Formula; System; Method; Remark; Result
Be/Ge co-doped zinc-blende GaN (12.5% Be and 12.5% Ge, as fractions of cation sites); zero external stress, random alloy modelled by one Ga₃₆Be₆Ge₆N₄₈ SQS; r2SCAN meta-GGA; not checked against measurements; lattice constant a 4.430 Å
amorphous InGaZnO₄ quenched at 3 K/ps; "O atom (of a hydroxyl; neighbours Zn at 2.00 Å (which has 3 O), In at 2.08 Å (6 O); H at 0.967 Å; 0.97 Å from the defect) at interstitial H (charge -1; as a hydroxyl; nearest metals Zn at 2.5 Å, In at 2.5 Å, Zn at 2.5 Å, In at 2.6 Å and Zn at 2.6 Å)"; r2SCAN ΔSCF; "a learned potential made the glass; it may ionize in a larger cell; metals trap two of the electrons, and in HSE06 such forms are almost never as stable as charge +1; includes a lasting rearrangement of the glass; without the cell's charged background, about 0.2 eV higher per unit of positive charge"; core-level O 1s binding-energy shift (relative to its element's mean in the defect-free film) 0.61 eV
H loss from adsorbed AlH(CH₃)₂ to give Al(CH₃)₂* and H* on the Al/Ni termination of NiAl(110) in the presence of preadsorbed Ni (22.4 atoms nm⁻²); 0.94 nm² surface supercell; rev-vdW-DF2; this method missed its lab check on clean surfaces' barriers; "energy of the transition state relative to the gas-phase reactant -2.63 eV; energy of the transition state less that on the clean surface, both relative to the gas -0.92 eV"
the reaction Ru(C6H6)(chd)(g) + 8 H2(g) → Ru(s) + C6H6(g) + 6 CH4(g); chd: 1,3-cyclohexadiene; ωB97M(2) with measured sublimation enthalpies; the same calculation in ωB97M-V missed its lab check; reaction enthalpy at 298 K -6.27 eV